Task: estimate the one-shot HSE06 on r2SCAN+rVV10 orbitals and geometries result for a free-standing Hf₀.₅Zr₀.₅O₂ slab (parent phase: tetragonal P42/nmc, orientation: (112), cation layers: 8) (indexed on a 3.6 × 3.6 × 5.2 Å cell, Hf and Zr in alternate planes, with 1 × (3 O replaced by 2 N) on each face per 37 Å² cell) (remark: not checked against measurements; it may have no barrier to the lower form; rough, as the bare film leaves this phase; only metastable).
Answer: ΔE per 3 O → 2 N substitution (vs. bare film, NH₃ in, H₂O out, negative if favorable) 4.390 eV